DFT results

Task: estimate the r2SCAN+rVV10 result for Mg2HgCdSe4 [I-42m].
Answer: density 5.16 g/cm³, energy above competing phases 23 meV/atom and cohesive energy 3.01 eV/atom

In experiments on MnTiO3 (R3c), the bulk modulus is 158 GPa (LiNbO3 structure (MnTiO3-II), single crystal, isothermal, K' assumed 4, diamond anvil cell XRD).
Task: estimate the r2SCAN+U result for MnTiO3 (manganese titanate) [R3c].
Answer: bulk modulus 172 GPa

Task: estimate the DFT-r2SCAN result for the (10-12) surface of Ti5N4 [P-3m1].
Answer: surface energy 2.01 J/m²

Q: What does DFT-r2SCAN give for Fe5In3Si2 [Cmcm]?
A: The energy of the cheapest swap of two unlike atoms is 0.54 eV.

Task: estimate the DFT-r2SCAN result for interstitial H in Fe7Co [Im-3m].
Answer: binding energy of one added H atom -0.15 eV, volume that one added H atom takes up 2.4 Å³, change of the cell's net moment with one H atom added -0.43 μB and net moment lost on adding one H atom 0.43 μB

Experiment gives Bi2O2Se (I4/mmm) an ionisation energy of 5.1 eV (n-type, valence band level).
Task: estimate the DFT-r2SCAN result for the (001) surface of Bi2O2Se (bismuth oxyselenide) [I4/mmm].
Answer: ionization potential 5.71 eV

Q: What does DFT-r2SCAN give for RhHo [Pm-3m]?
A: The mean energy of a set of vacancies is 1.65 eV.

Task: estimate the the study of doping limits (r2SCAN, against HSE06's band edges) result for Cu2SiTe3 [Cc].
Answer: n-type doping limit below the conduction-band bottom 0.51 eV, p-type doping limit above the valence-band top -0.70 eV and lower doping limit -0.70 eV